With HSE06, we obtain for Cu<sub>2</sub>BaS<sub>2</sub> (No. 141) a computed minimum direct energy gap of 2.71 eV and a bandgap calculated with spin–orbit coupling (SOC) of 2.69 eV. Experimentally, Cu2BaS2 (α, Pnma) has a band gap of 2.3 eV.

With r2SCAN+rVV10 with HSE06 band edges, we obtain for cubic SrZrO<sub>3</sub>(110)/CuGaS<sub>2</sub>(110) a barrier height for holes going from the film to the substrate of -1.89 eV and a barrier height for electrons going from the substrate to the film of 0.771 eV.

With r2SCAN, we obtain for AlNb<sub>2</sub>C MAX phase a mean atomic volume of 14.6 Å3/atom.

Calculations on NdS(100)/c-BN(100) with r2SCAN+rVV10 (remark: this method failed a lab check: work of separation) yield a work of separation W<sub>sep</sub> of 2.51 J/m2.

With r2SCAN, we obtain for Ni in Cu at 850 K a grain boundary segregation free energy of -0.065 eV, a solute segregation energy at the strongest trapping site of -0.027 eV and a volume change per solute atom of -1.34 Å^3.

With r2SCAN+rVV10 with HSE06 band edges, we obtain for XeF<sub>4</sub>(10-2)/BaSnO<sub>3</sub>(110) a barrier height for holes going from the film to the substrate of -0.535 eV and a barrier height for electrons going from the substrate to the film of 1.53 eV.

With r2SCAN+rVV10 with HSE06 band edges, we obtain for CuInO<sub>2</sub>(11-20)/InGaP<sub>2</sub>(100) [zincblende (110)] a barrier height for holes going from the film to the substrate of -0.450 eV and a barrier height for electrons going from the substrate to the film of -0.544 eV.

With r2SCAN+rVV10, we obtain for P4mm BaTiO3(110) on R-3m B(11-20), fit 2 a work of separation W<sub>sep</sub> of 2.14 J/m2, a shortest interatomic distance across the interface of 1.41 Å and an interface dipole potential of -1.03 eV.

With r2SCAN+rVV10, we obtain for F-43m BN(110) on F-43m SiC(110) a work of separation W<sub>sep</sub> of 1.74 J/m2, a shortest interatomic distance across the interface of 1.62 Å and an interface dipole potential of 0.130 eV.

Calculations on 2L-MoZnTeO<sub>6</sub> with r2SCAN+rVV10 yield an ideal work of separation of 0.526 J/m2, a shear stiffness of 44.8 GPa/nm and an interlayer gap between outermost atomic planes of 1.28 Å.

With r2SCAN+rVV10 with HSE06 band edges, we obtain for cubic C(111)/AlSb(111)A, lattice match 3 a barrier height for holes going from the film to the substrate of -0.815 eV and a barrier height for electrons going from the substrate to the film of 2.94 eV.

Calculations on a WTe<sub>2</sub>(001)/SrH<sub>2</sub>(100) Schottky contact with r2SCAN+rVV10 with HSE06 band edges (remark: this method failed a lab check: a barrier's change between two metals on one substrate) yield an n-type SBH of 3.11 eV and a p-type SBH of 1.10 eV.

With r2SCAN+rVV10, we obtain for Hf<sub>5</sub>Ge<sub>3</sub>(0001)/Bi<sub>2</sub>Te<sub>3</sub>(0001) a shortest interatomic distance across the interface of 2.89 Å and an interface dipole potential of -1.68 eV.

Calculations on cubic GaN(110)/RbCl(100) with r2SCAN+rVV10 yield a work of separation W<sub>sep</sub> of 0.656 J/m2, a shortest interatomic distance across the interface of 2.65 Å and an interface dipole potential of 2.04 eV.

Calculations on F-43m CuI(100) on Cmcm BaZnOS(010) with r2SCAN+rVV10 with HSE06 band edges yield a barrier height for holes going from the film to the substrate of 1.79 eV and a barrier height for electrons going from the substrate to the film of 0.964 eV.

Calculations on TiS<sub>3</sub>(001)/In<sub>2</sub>O<sub>3</sub>(100) with r2SCAN+rVV10 with HSE06 band edges yield a barrier height for holes going from the film to the substrate of 2.07 eV and a barrier height for electrons going from the substrate to the film of 0.558 eV.

Calculations on KI(110)/WSe<sub>2</sub>(0001) with r2SCAN+rVV10 yield a work of separation W<sub>sep</sub> of 0.225 J/m2, a shortest interatomic distance across the interface of 3.61 Å and an interface dipole potential of -0.131 eV.

Calculations on amorphous LaYO3 on 4H-SiC with dielectric-dependent PBE0 (remark: a learned potential made the glass) yield a computed gate dielectric bandgap of 5.39 eV.

With r2SCAN, we obtain for zirconium monoboride (No. 166) a magnetic moment of 0.00 μB/atom.

Calculations on Nd(0001)/AlAs(110) with r2SCAN+rVV10 yield a shortest interatomic distance across the interface of 2.91 Å and an interface dipole potential of -1.20 eV.

With r2SCAN+rVV10, we obtain for Al(100)/ErAs(100) a work of separation W<sub>sep</sub> of 1.17 J/m2, a shortest interatomic distance across the interface of 2.56 Å and a contact potential difference of 0.291 eV.

Calculations on Cd<sub>3</sub>Te<sub>2</sub>S (No. 9) with an estimate of the branch point (r2SCAN) yield a branch-point energy relative to the valence band maximum of 0.99 eV.

With HSE06 with r2SCAN's spin-orbit shift, we obtain for LaOBr on HfS3 a computed band gap of the bottom layer of 1.94 eV and a computed band gap of the top layer of 5.54 eV.

Calculations on Im-3m Nb(110) on P-3m1 MgI2(0001) with r2SCAN+rVV10 with HSE06 band edges (remark: this method failed a lab check: a barrier's change between two metals on one substrate) yield an n-type SBH of 0.652 eV and a p-type SBH of 3.49 eV.